Task: estimate the r2SCAN meta-GGA result for the (100) SrCu2SiS4 surface (I-42m) (9.2 Å thick film).
Answer: VBM depth below vacuum 5.02 eV

Task: estimate the r2SCAN meta-GGA result for the (100) surface of Mg2Cd3S5 (I-4m2) (6.1 Å film).
Answer: VBM depth below vacuum 6.08 eV

Q: What does r²SCAN+rVV10 give for the (100) surface of InGaAl2P4 (I-42m) (11.1 Å film)?
A: The VBM depth below vacuum is 5.60 eV.

Q: What does HISS give for the (100) Zr2N2O surface (I4/mmm) (12.0 Å thick film)?
A: The VBM depth below vacuum is 5.69 eV.

Task: estimate the HSE06 hybrid DFT result for the (0001) La2O3 surface (R-3c) (10.3 Å thick film).
Answer: VBM depth below vacuum 3.56 eV

Q: What does r2SCAN meta-GGA give for the (010) CaH2F4 surface (Fddd) (12.6 Å thick film)?
A: The VBM depth below vacuum is 9.08 eV.

Q: What does HSEsol give for a 2D sheet of ReSeTe (P-1) (2-layer-thick film)?
A: The VBM depth below vacuum is 5.31 eV.

Task: estimate the r²SCAN+D3(BJ) result for a 2D sheet of TiS3 (Cmcm) (number of layers: 1).
Answer: VBM depth below vacuum 5.57 eV

Task: estimate the HSE06 hybrid DFT result for the (110) SrSnS2 surface (Pmn21) (11.7 Å thick film).
Answer: VBM depth below vacuum 3.34 eV

Q: What does DFT-LDA give for the (100) K2NaNbSe4 surface (I-42m) (8.0 Å thick film) (remark: doubtful: the cells may differ in a second way, such as a distortion that only some of them made, so their differences needn't come from the stated change)?
A: The VBM depth below vacuum is 5.91 eV.

Q: What does MS0 give for a (111)-oriented slab of CeO2 (approx. thickness 9 Å, Se instead of the outermost O)?
A: The VBM depth below vacuum is 6.95 eV.

Q: What does DFT-LDA give for a 2D sheet of ordered GaTe0.5Se0.5 (Pnma) (2-layer-thick film)?
A: The VBM depth below vacuum is 5.21 eV.

Task: estimate the r2SCAN meta-GGA result for the (010) Cu3O2F2 surface (P21/c) (6.0 Å thick film).
Answer: VBM depth below vacuum 5.93 eV

Q: What does DFT-LDA give for the (10-10) LiRhS2 surface (P-3m1) (6.2 Å thick film)?
A: The VBM depth below vacuum is 5.82 eV.

Q: What does HSE06 hybrid DFT give for the (110) TiSnS3Se surface (Imm2) (15.1 Å thick film)?
A: The VBM depth below vacuum is 6.54 eV.

Q: What does optB88-vdW give for the (100) surface of SrS3 (Aea2) (16.9 Å film)?
A: The VBM depth below vacuum is 4.73 eV.

Task: estimate the DFT-LDA result for the (10-10) surface of CsVMo2O8 (P-3m1) (9.8 Å film).
Answer: VBM depth below vacuum 4.75 eV

Q: What does HSE06 hybrid DFT give for the (010) surface of VTaO4 (P21/c) (9.4 Å film)?
A: The VBM depth below vacuum is 7.12 eV.

Q: What does HISS give for the (010) surface of Li5NBr2 (Immm) (14.9 Å film)?
A: The VBM depth below vacuum is 3.89 eV.

Task: estimate the HSE06 hybrid DFT result for the (010) surface of PbS (P21/m) (8.0 Å film).
Answer: VBM depth below vacuum 5.11 eV
In experiments on PbS (Fm-3m), the ionisation energy is 5 eV (photoemission threshold).

Q: What does r2SCAN meta-GGA give for the (11-20) SrAg2Te2 surface (P-3m1) (9.3 Å thick film)?
A: The VBM depth below vacuum is 4.61 eV.

Task: estimate the HSE06 hybrid DFT result for the (11-20) surface of Al2B3P4As (R3m) (6.9 Å film).
Answer: VBM depth below vacuum 5.88 eV

Q: What does MS2 give for a (010)-oriented slab of KCNS (with a thickness of about 13 Å)?
A: The VBM depth below vacuum is 6.10 eV.

Q: What does r²SCAN+D3(BJ)-ATM give for the (010) Ca2ZrO4 surface (Pbam) (4.9 Å thick film)?
A: The VBM depth below vacuum is 5.05 eV.

Q: What does r²SCAN+D3(BJ)+SOC give for the (001) SnGe2 surface (I41/amd) (9.0-Å-thick slab passivated with hydrogen)?
A: The VBM depth below vacuum is 4.68 eV.

Task: estimate the WC result for the (001) surface of Ag2SO3 (P21/c) (9.4 Å film).
Answer: VBM depth below vacuum 5.92 eV

Q: What does DFT (PBEsol) give for the (100) KPdH surface (Cmcm) (10.9 Å thick film)?
A: The VBM depth below vacuum is 3.00 eV.

Task: estimate the MS-PBEl result for the (11-20) SrBeSbH surface (P3m1) (12.6 Å thick film).
Answer: VBM depth below vacuum 4.20 eV

Task: estimate the r²SCAN+D3(BJ)-ATM result for a 2D sheet of ZrS2Br2 (C2/m) (3-layer-thick film).
Answer: VBM depth below vacuum 6.35 eV

Q: What does WC give for a 2D sheet of HgPF6Br (remark: doubtful)?
A: The VBM depth below vacuum is 9.45 eV.

Task: estimate the PBEsol+D3 result for a 2D sheet of C3NH5Br.
Answer: VBM depth below vacuum 6.82 eV

Task: estimate the HSE06 hybrid DFT result for the (100) InAl2N3 surface (Imm2) (9.6 Å thick film).
Answer: VBM depth below vacuum 6.00 eV